r2SCAN on HSE06 geometries gives the Si_{In}–N_{O} pair in bixbyite In2O3 [Ia-3] (charge +1, spin 1/2, on the In site with 6 O at a mean 2.19 Å, about C1 symmetry, nucleus: In with 1 N at 2.12 Å and 4 O at 2.17 to 2.22 Å, 2.12 Å from the atom with the most spin) (remark: this charge is never the stable one; the sign means little, as η is near 1) a ¹¹⁵In nuclear quadrupole coupling constant of 290 MHz.